β-Si3N4(0001) with surface densities of 6.0 nm⁻² for NH2 and 6.0 nm⁻² for NH, band of the bend of CH bonded to two C and Ru (mixed with the C-C stretch of CH bonded to two C and Ru; the highest in wavenumber of 4 such; 2 modes per cell) at the reacting site after the step N-H* + RuCp2 → N-Ru(C5H5)* + CpH, slab model with a cell area of 1.5 nm²; r2SCAN+rVV10 (remark: the product may have lower forms); proportion of the band due to the named motion: 56 %
intermediate IM2 in the attack of H3PO4 on Si(OH)3-OSi(OH)3 (a molecular model of SiO2) leading to Si–O cleavage in water, 2 further explicit waters, etchant at 1 mol/L, associative path; at this point: adduct; B3LYP-D4/C-PCM; r(Si–O_leaving): 1.956 Å
Al replacing Si in a stack of amorphous HfO2 and amorphous SiO2 between TiN(001) electrodes, O excess 1.7 nm⁻², 2.9 Å from the electrode's outer plane at interface 2 (with the amorphous SiO2), at a site bonded to 4 O, 8.6×10¹³ per cm²; DFT-HSE06 (remark: one site in one model); number of electrons transferred from the defect to the electrode (Bader): -0.40; net atomic charge of Al from Bader analysis: 2.58 e
BaTiO3 (perovskite, 8 f.u. cell, 1 Na in place of Ba, 1 F in place of O), energetically preferred among sampled configurations, mechanically free, P1 structure; r2SCAN+rVV10 (remark: not checked against measurements; functionals give different space groups); effective coordination number of Na: 10.0; maximum displacement of sodium atoms from their ideal sites: 0.34 Å; average distance from Ti to its bonded neighbors: 1.943 Å; smallest nearest-neighbor distance around Ti: 1.818 Å; effective coordination number of Ti: 5.1; maximum displacement of titanium atoms from their ideal sites: 0.24 Å
transition state of the gas-phase protolysis Pt(CH3)2Cp(OH) + H2O → Pt(CH3)Cp(OH)2 + CH4, singlet pathway; ωB97X-D3(BJ); interatomic distance R(H-C) of the incipient bond: 1.31 Å; Mayer's bond order for the nascent hydrogen-carbon bond: 0.50
atomic Cl adsorbed on bare diamond(100), with symmetric dimers (2×1), coverage 0.99 per nm²; ωB97M-V//r2SCAN+rVV10 (remark: the same calculation in r2SCAN+rVV10 missed its lab check); adsorption energy using one-half the total energy of free Cl2 as the zero: -1.91 eV
bare monoclinic ZrO2(001), etch step *OH + *OH → *O + H2O(g) (H2O forming from OH and a neighbouring OH; once the site has reacted with 2 HF), 1.07 nm² cell; r2SCAN+rVV10 (remark: not checked against measurements; a better way to the gas may need less; the surface is metastable, as it has a lower form); desorption energy of the gas-phase product: 1.32 eV
an N dangling bond (backed by three Ga) near the interface of Si3N4 on GaN(1-100), 0.8 Å into the GaN from interface 1; DFT-HSE06 (remark: one site in one model; the carrier is trapped on other atoms nearby; this method failed its lab check on Si and SiC); (0/-1) charge transition level above the VBM of amorphous Si3N4: 0.92 eV; E_c − E(0/-1), amorphous Si3N4: 3.53 eV
diamond cubic silicon, F–Pt defect pair (F_{i}–Pt_{Si}), net spin moment: 1 μB for charge 0, 0 μB for charge -1, metastable defect configuration for charge -1; DD-r2SCAN (remark: such values missed their lab check); Franck-Condon photoionization energy for electron release from charge -1: 0.31 eV; vertical transition energy for radiative hole capture, initial charge state -1: 0.84 eV; vertical optical ionization energy, hole to the valence band, initial charge state 0: 1.10 eV
amorphous oxide with a metal composition of In:Ga:Zn = 2:1:2, O atom (bonded to 1 In, 1 Ga and 2 Zn; 3.52 Å from the defect) at interstitial H (charge -1; as a hydroxyl; nearest metals Zn at 2.6 Å, Zn at 2.7 Å, In at 2.7 Å, Ga at 3.0 Å and Zn at 3.2 Å); DFT-r2SCAN (remark: such values missed their lab check; a learned potential made the glass; it may ionize in a larger cell; metals trap two of the electrons, and in HSE06 such forms are almost never as stable as charge +1; includes a lasting rearrangement of the glass); NQCC C_Q for ¹⁷O: -2.98 MHz; EFG asymmetry parameter η: 0.34
bare GaP(110), recoil ejection of P from the surface, kick along the outward normal to the P atom, which has 4 P-Ga bonds to the surface and lies 2.13 Å below the highest atom, 1.25 nm² cell at 0 K; DFT-r2SCAN (remark: not checked against measurements); frozen-geometry removal energy E_rem of neutral P: 7.21 eV
monoclinic (P21/c) Hf0.75Zr0.25O2 with Y on 12.5% of the cation sites and compensating vacancies on 3.12% of the O sites, stress-free, one quasi-random Hf21Zr7Y4O62 cell; DFT-HSE06 (remark: not checked against measurements); smallest pseudocubic lattice constant: 5.177 Å; intermediate pseudocubic lattice parameter: 5.202 Å; longest pseudocubic lattice parameter: 5.330 Å
Si4O5N2 on Si(001), N vacancy (charge +1; 1.9 Å into the amorphous Si4O5N2 from the interface; nearest its centre are O at 0.2 Å, Si at 1.7 Å and Si at 1.8 Å) in a stack; PBEsol on HSE06 geometries (remark: atoms' shifts narrowly missed their lab check; one small model of the interface; atoms move off their sites); defect-induced initial-state ΔE_B(N 1s) for one atom at a distance of 2.7 Å from the defect center: 0.92 eV; defect-induced initial-state ΔE_B(O 1s) for one atom at a distance of 2.7 Å from the defect center: 0.84 eV; initial-state contribution to the defect-induced N 1s binding-energy shift ΔE_B of an individual atom 2.8 Å from the defect center (algebraically lower of 2 distinct shifts at that distance): 0.62 eV; defect-induced initial-state N 1s binding-energy shift for one atom 2.8 Å from the defect center (higher-valued of 2 site types at that distance): 0.70 eV; defect-induced initial-state ΔE_B(Si 2p) for one atom at a distance of 3.0 Å from the defect center: 0.67 eV; defect-induced initial-state ΔE_B(O 1s) for one atom at a distance of 3.0 Å from the defect center: 0.48 eV
an O vacancy near the interface of HfO2 on GaN(0001), 3.5 Å into the amorphous HfO2 from interface 2, the N face, (000-1), of GaN against HfO2, at a site bonded to 4 Hf; DFT-r2SCAN (remark: one site in one model; includes a wider rearrangement of the stack; a nearby site is lower; a lower state of another sort isn't counted; not converged with the cell's size; a lower structure may be missing; the same calculation in HSE06 missed its lab check); U_eff = E(q+1) + E(q−1) − 2E(q) at q = +1: -1.32 eV
an As dangling bond (backed by two Ga and one Al) with added NH2 near the interface of Al2O3 on As-terminated GaAs(001), 1.0 Å into the GaAs from interface 2, the lower As-terminated (001) face of GaAs against Al2O3; DFT-r2SCAN (remark: one site in one model; the site was built around H, so may be tight; a lower structure may be missing; the passivant also bonds to other atoms; not checked against measurements); passivation reaction energy (negative if exothermic) exchanging atoms with N2 molecules and H2 molecules at a Fermi level at mid-gap of GaAs: -1.09 eV; passivation reaction energy (negative if exothermic) from NH3, releasing 1/2 H2, Fermi level at mid-gap of GaAs: -0.10 eV
Si2N2O in Cmc21, interstitial W, in the lowest form on its migration path; DFT-HSE06 (remark: not checked against measurements); relaxation volume of the defect with charge +2, electron chemical potential at the VBM: -2.1 Å³; V_rel (q = +2, E_F = CBM): 16.4 Å³
Ag substituting for Ti in amorphous Ti42C17N41, averaged over the different sites; PBEsol on r2SCAN geometries (remark: not checked against measurements; a learned potential made the glass; some hops differ from the host atom's; only 1 site gave a value; sites were chosen for an easy hop of the host's atom); binding energy with an adjacent titanium vacancy, positive when binding is favorable: 0.95 eV
amorphous GaF3, ligand transfer F* + TiCl4 → Cl* + TiFCl3, which hands Cl to a top Ga atom (originally bonded to 5 F), 1.39 nm² cell; r2SCAN+rVV10 (remark: not checked against measurements; one site of one small amorphous model); ΔE of the deepest bound state found vs. the separated reactants: -2.35 eV; reaction energy from the most stable bound state found to the separated products: 1.78 eV
amorphous Ga2O3, O atom (bonded to 3 Ga at 1.87 to 1.90 Å), defect-free, quenched sample 5; r2SCAN with semicore states (remark: such values missed their lab check; a learned potential made the glass); NQCC C_Q for ¹⁷O: 6.19 MHz
the aqueous cleavage of the Si-N bond of Si(OSiH3)(NH2)2-NHSiH3 (a cluster model of silicon oxynitride) by H2PO4⁻, 3 further explicit waters, etchant at 1 mol/L, associative path; ωB97M-V/C-PCM//B3LYP-D4 (remark: this method missed its lab check); relative Gibbs energy of the pre-reactive complex (25 °C, separated reactants as zero): 18.5 kJ mol⁻¹; G_rel of the 1st TS (forming Si–O bond, 25 °C, zero at separated reactants): 42.7 kJ mol⁻¹; G(first intermediate, adduct) − G(separated reactants) at 25 °C: -15.7 kJ mol⁻¹; relative Gibbs energy of TS2 (hydrogen transfer, 25 °C, separated reactants as zero): 10.3 kJ mol⁻¹; Gibbs free energy of the second intermediate (adduct) relative to the separated reactants at 25 °C: 13.4 kJ mol⁻¹; free energy at 25 °C of the third activated complex (cleavage of the Si-N bond) with the separated reactants taken as zero: 21.6 kJ mol⁻¹
clean anatase TiO2(101), reaction TiCl4 → TiCl3* + Cl* (dissociative adsorption), computational cell spanning 1.16 nm^2; HSE06-D3(BJ)//r2SCAN+rVV10 (remark: not checked against measurements); reactant E_ad (negative for exothermic adsorption): -2.03 eV; reaction energy ΔE (separated reactants → product): -1.93 eV
ferroelectric orthorhombic hafnium oxide, C substitutional on O (C_{O}), O site, CN = 4 (Hf), d_avg = 2.18 Å, M = 1 μB (q = +3), 0 μB (q = +2); DFT-r2SCAN (remark: it has rearranged away from the named sites; such values missed their lab check); Franck–Condon shift d_FC in charge state +3, from the geometry of charge state +2: 1.15 eV; electron–phonon coupling strength (Huang–Rhys factor) in charge state +3, from the geometry of charge state +2: 33; effective vibrational quantum ħΩ at charge +3 along the generalized coordinate Q between charge states +3 and +2: 30 meV; Franck–Condon shift d_FC in charge state +2, from the geometry of charge state +3: 1.11 eV; electron–phonon coupling strength (Huang–Rhys factor) in charge state +2, from the geometry of charge state +3: 33; effective vibrational quantum ħΩ at charge +2 along the generalized coordinate Q between charge states +3 and +2: 28 meV
pristine NiAl(110), ordered monolayer of the thiol C12H10S (R-SH → RS* + ½ H2, R = biphenyl-4-yl), molecules packed at 3.46 per nm², 2 to a cell; r2SCAN+rVV10 on rev-vdW-DF2 geometries (remark: not checked against measurements); SAM formation energy per molecule vs the unfunctionalized surface and gas-phase precursor (negative if exothermic): -1.89 eV; work function of the unfunctionalized surface: 4.88 eV
CH2-bridged OSG (SiCOH) with CH2 at 25% of the bridging sites (modeled as Si32C16O48H32), reaction Si-O + H2S → Si-SH + H-O of one molecule with one Si-O bond, at one Si–O–Si linkage of 131°, 1.62 Å breaking bond selected for a low-energy final state, target Si bonded to 4 O, leaving O to 2 Si; PBE0-D3(BJ) on r2SCAN+rVV10 geometries (remark: the glass is a bond-switching model); calculated E_g(Γ) before the molecule arrives: 7.13 eV; calculated cell bandgap at the Γ point with the molecule adjacent, prior to reaction: 6.75 eV; calculated E_g (Γ point, TS): 5.98 eV; calculated product-state energy gap of the cell at the Gamma point: 6.55 eV
a-SiC:H (42 at.% H, Si40C44H60), reaction Si-C + CH3OH → Si-OCH3 + H-C of one molecule with one Si-C bond, at one 1.89 Å bond picked for a low product, with the attacked Si bonded to 4 C, and the leaving C to 1 H and 3 Si at angles of 84°, 113° and 116° to the bond, with the molecule beside it, before it reacts; r2SCAN+rVV10 (remark: the glass is a bond-switching model); r(Si_attacked–C_leaving): 1.89 Å; Si–O distance (attacked atom to the molecule's O): 4.96 Å; O(molecule)–H(transferred) distance: 0.97 Å; internuclear distance r from the migrating H to the leaving-group C: 5.04 Å
monolayer GaSe-type AlTe on a polar monolayer of α-In2Se3-type In2S3, 1×1 on 1×1 cells, the polar layer strained to fit, the polar layer's dipole towards GaSe-type AlTe, which lies on its fourfold side; r2SCAN+rVV10 (remark: not checked against measurements); interlayer binding energy: 14.95 meV/Å^2; van der Waals gap (distance between facing atomic planes): 3.200 Å; electrostatic potential jump across the slab, top minus bottom vacuum: 1.670 V; electron transfer from the polar layer to GaSe-type AlTe: -4.19 ×10¹² cm⁻²
reaction N2H4* → 2 NH2* on Ru(0001) precovered with 1.3 dmpd per nm², 1.59 nm² cell, dmpd: 2,4-dimethylpentadienyl; r2SCAN+rVV10//rev-vdW-DF2 (remark: the same calculation in rev-vdW-DF2 missed its lab check on clean surfaces' barriers; any barrier to entering the layer is left out); saddle-point energy with respect to the gaseous reactant: -1.21 eV
diamond-cubic Ge in Fd-3m, Ag on Ge's site, at the measured lattice, charge -2, spin 1/2, about Cs symmetry, nucleus: Ag with 4 Ge at 2.43 to 2.48 Å, part of the defect, 2.48 Å from the atom with the most spin; PBEsol on HSE06 geometries (remark: probably depends on the cell's size; sensitive to the k-mesh); net unpaired spin inside the atomic Voronoi polyhedron: 0.110 electrons
a-InZnO (In:Zn = 1:1), O atom (of a hydroxyl; neighbours In at 2.13 Å (which has 6 O), In at 2.24 Å (6 O); H at 0.975 Å; 0.98 Å from the defect) at interstitial H (charge +1; as a hydroxyl; nearest metals In at 2.6 Å, In at 2.6 Å, In at 2.8 Å, Zn at 2.9 Å and Zn at 3.1 Å); LAK on r2SCAN geometries (remark: such values missed their lab check; a learned potential made the glass); NQCC C_Q for ¹⁷O: -6.10 MHz; EFG asymmetry parameter η: 0.55
reaction H2O* + Br* → HBr* + OH* on Mo(321) precovered with 6.3 Br per nm², periodic surface cell of 1.11 square nanometres; harmonic transition-state theory on RPBE//rev-vdW-DF2 (remark: the saddle has no imaginary mode on a rigid slab; the saddle is mainly another motion than the bond's breaking); log10 of the forward reaction rate per site in s⁻¹ at unit coverages and 200 °C: 4.9; log10 of the forward reaction rate per site in s⁻¹ at unit coverages and 300 °C: 6.3; log10 of the forward reaction rate per site in s⁻¹ at unit coverages and 400 °C: 7.2; log10 k_b (s⁻¹ per site, unit coverages) at 300 °C: 6.9
amorphous Ga-Zn oxide (Ga:Zn = 1:1), Zn atom (bonded to 4 O; 2.43 Å from the defect) at an O vacancy holding one H (charge +1; as H on metal; the missing O was bonded to 1 Ga and 3 Zn; nearest metals Zn at 1.9 Å, Zn at 1.9 Å, Ga at 2.0 Å, Zn at 2.4 Å and Zn at 3.7 Å); DFT-r2SCAN (remark: such values missed their lab check; a learned potential made the glass); ⁶⁷Zn NQCC (C_Q): 42.3 MHz; EFG asymmetry parameter η: 0.56
reaction NH2OH + SiH(SiH3)(OSiH3)2 → SiH(ONH2)(OSiH3)2 + SiH4 in aqueous solution, undissociated solutes at 1 mol L⁻¹ in pure water, no explicit solvent molecules; r2SCAN-D4/SMD//B3LYP-D4 (remark: checked against only a few measurements); reaction free energy at 25 °C: -114.7 kJ mol⁻¹